Compound & Symmetry & Case & Method & Calculated electronic band gap [eV] \\
\hline
SrZnAl2As & P3m1 & - & r2SCAN & 0.0 \\
Hf2Si3Ge5 & I-4m2 & - & rev-vdW-DF2 & 0.0 \\
lithium monoarsenide & P6_3/mmc & - & SCAN & 0.0 \\
CdMn2ZnTe4 & Cm & (001) biaxial strain, ε = -1% & PBEsol & 0.0 \\